First-principles data

| Compound | Symmetry | Theory | Formation energy per atom [eV per atom] |
|---|---|---|---|
| CCu<sub>2</sub>La<sub>6</sub> | P2<sub>1</sub>/c, monoclinic | r²SCAN | -0.12 |